am-InGaZnO4, Ga atom (bonded to 5 O; 3.85 Å from the defect) at an O vacancy holding one H (charge -1; as H on metal; the missing O was bonded to 3 In and 1 Zn; nearest metals Zn at 1.7 Å, In at 2.0 Å, In at 2.3 Å, In at 2.3 Å and Zn at 3.0 Å)
functional: r2SCAN
remark: such values missed their lab check; a learned potential made the glass; it may ionize in a larger cell; metals trap two of the electrons, and in HSE06 such forms are almost never as stable as charge +1
nuclear quadrupole coupling constant C_Q of ⁷¹Ga: -7.5 MHz
electric-field-gradient (EFG) asymmetry η: 0.39